DFT results

Q: What does r²SCAN+rVV10 give for NiWO<sub>4</sub> (010) [P2/c]/ZnWO<sub>4</sub> (010) [P2/c]?
A: The work of separation is 1.17 J/m², the shortest distance across is 2.24 Å and the interface dipole is 0.243 eV.

Task: estimate the r²SCAN+rVV10 result for P213 CoSi(100) on Fm-3m Cu(111), fit 3.
Answer: work of separation 3.33 J/m², shortest distance across 2.33 Å and contact potential -0.386 eV

Q: What does r²SCAN+rVV10 give for BeSe (110) [F-43m]/Bi<sub>2</sub>Te<sub>2</sub>Se (0001) [R-3m]?
A: The work of separation is 0.229 J/m², the shortest distance across is 3.63 Å and the interface dipole is 0.0909 eV.

Task: estimate the r²SCAN+rVV10 result for a Zn (0001)/ZrN (001) (rock salt structure) stack.
Answer: work of separation 1.60 J/m², work of adhesion (at most twice the metal's surface energy) 1.15 J/m², contact angle 0 degrees and spacing 2.59 Å